titanium disulfide (TiS$_2$) (No. 164), +3% biaxial (0001) strain at constant perpendicular cell length; DFT-LDA (remark: doubtful); density of states within about 0.2 eV of the Fermi level: 0.167 states/eV per atom
NiAs-type PtSb, (11-20) in-plane biaxial strain of -1%; LDA (VWN); density of states within about 0.2 eV of the Fermi level: 0.463 states/eV per atom
manganese diboride (MnB$_2$) (No. 191), +2.25% shear deformation between [11-20] and [0001]; SCAN (remark: not the ground state); density of states within about 0.2 eV of the Fermi level: 0.377 states/eV per atom; mean Fermi velocity: 4.251 10⁵ m/s; spin polarisation near the Fermi level: 5.38 %; largest spin moment on one atom: 2.174 μB [lab value: unstrained MnB2 (P6/mmm): ordered moment = 2.6 μB (for Mn, 77 K)]
TaNbC2 (Pmm2); DFT (PBE); density of states within about 0.2 eV of the Fermi level: 0.839 states/eV per atom; mean Fermi velocity: 3.411 10⁵ m/s
hexagonal WReS$_4$ (P$\bar{6}$m2, hexagonal), at 1.5 GPa; rev-vdW-DF2; density of states within about 0.2 eV of the Fermi level: 0.592 states/eV per atom
fluorite-type platinum dialuminide (No. 225); r2SCAN+SOC; density of states within about 0.2 eV of the Fermi level: 0.376 states/eV per atom; mean Fermi velocity: 9.836 10⁵ m/s
NbAsBr, sheet; MS2; density of states within about 0.2 eV of the Fermi level: 0.999 states/eV per atom
C$_4$NbTa$_2$Ti (No. 12), uniaxial strain ε = +2% along [100]; LDA (VWN); density of states within about 0.2 eV of the Fermi level: 0.331 states/eV per atom
CGeSiSn (No. 156); r2SCAN meta-GGA; density of states within about 0.2 eV of the Fermi level: 0.037 states/eV per atom
Ge$_4$Ni$_2$PtRu (No. 6), (001) in-plane biaxial strain of +1.2%; r2SCAN meta-GGA; density of states within about 0.2 eV of the Fermi level: 0.268 states/eV per atom
N$_3$Nb$_2$V (No. 187), under an applied pressure of 16 GPa; DFT (PBEsol); density of states within about 0.2 eV of the Fermi level: 0.145 states/eV per atom
N$_2$TaW (No. 156); DFT (PBEsol); density of states within about 0.2 eV of the Fermi level: 0.784 states/eV per atom; mean Fermi velocity: 2.571 10⁵ m/s
CoIrNi$_2$Si$_4$ (No. 6), +2.4% biaxial (001) strain at constant perpendicular cell length; DFT (PBEsol); density of states within about 0.2 eV of the Fermi level: 0.364 states/eV per atom; energy relative to the unstrained cell: 19.24 meV/atom; mean in-plane stress, positive in tension: 9.979 GPa
CSiZr$_2$ (No. 59); r2SCAN meta-GGA; density of states within about 0.2 eV of the Fermi level: 0.226 states/eV per atom
Ni3Cu3Sn2 (R-3m), at 7.5 GPa; DFT (PBE); density of states within about 0.2 eV of the Fermi level: 0.411 states/eV per atom
C$_4$NbV$_3$ (No. 65); r2SCAN meta-GGA; density of states within about 0.2 eV of the Fermi level: 0.474 states/eV per atom